When triclinic K3ScH5F in P1 is calculated with HSE06, the mean distance from H to its nearest neighbour is 1.999 Å.